crystal, space group, case, theory, average volume per atom [Å3/atom]
Ga3In5Te4Se4, P3m1, biaxially strained by -1.5% in the (0001) plane, HSE06+D3, 30.4
Pt2Co9Fe, P3m1, -, EAM (force field), 11.7